Simulation summary

hexagonal gallium(III) nitride, complex of a magnesium substitutional on gallium and a lithium substitutional on gallium, charge -1, C1 but nearly Cs symmetry, local vibrational mode: the 4th highest of 5, in a phonon gap / r²SCAN / share of the mode's kinetic energy (on the defect's Li): 0.37 / share of the mode's kinetic energy (on an N 1.95 Å from the defect's Li): 0.15 / share of the mode's kinetic energy (on an N 2.05 Å from the defect's Li): 0.12 / share of the mode's kinetic energy (on a nearby Ga, the higher in share of 2 such): 0.07 / share of the mode's kinetic energy (on a nearby Ga, the lower in share of 2 such): 0.07 / share of the mode's kinetic energy (on an N 2.01 Å from the defect's Li): 0.02